When rhombohedral Be4Cr3N7 [R3, no. 146] is calculated with r2SCAN meta-GGA, the max. atomic moment is 1.40 Bohr magnetons, the net magnetization is 0.47 T, the magnitude of the spin polarisation P at the Fermi energy is 100 % and the lowest energy among non-FM spin configurations, referenced to FM is 45 meV per magnetic atom. We ran DFT (PBE) on tetragonal CaNiN (calcium nickel nitride) [P42/mmc, no. 131] and found that its G-modulus is 55 GPa and its E is 141 GPa. We ran r2SCAN meta-GGA on monoclinic Na6Mn5Se8 [C2, no. 5] and found that its ρ_calc is 3.62 g cm⁻³ and its energy of cohesion is 3.35 eV per atom. We ran r2SCAN meta-GGA on rhombohedral LaBO3 (lanthanum borate) [R3m, no. 160] and found that its ρ_calc is 5.37 g cm⁻³ and its energy of cohesion is 6.99 eV per atom. When LaBO3 (high-temperature monoclinic, P21/m) is measured, the density is 5.12 g/cm³ (X-ray density). We ran DFT (PBE) on tetragonal CeCuOSe [P4/nmm, no. 129] and found that its formation energy from the elements is -1.90 eV per atom. When orthorhombic CsNiPdF5 [Imma, no. 74] is calculated with r²SCAN+U fit to orders, the magnon band width W_mag (fit to spin configurations) is 11 meV, the Curie-Weiss temperature from energy mapping is -18 K, the magnon velocity vm by energy-mapping analysis is 4.4 km/s and the Néel temperature in the mean-field approximation from a fit to the energies of magnetic configurations is 33 K. We ran r2SCAN meta-GGA on hexagonal NbMnSi [P-62m, no. 189] and found that its ρ_calc is 6.77 g cm⁻³ and its DOS at EF is 0.53 per eV per atom. We ran r2SCAN meta-GGA on orthorhombic UNiSi [Pnma, no. 62] and found that its magnetization M is 0.00 μ_B/atom.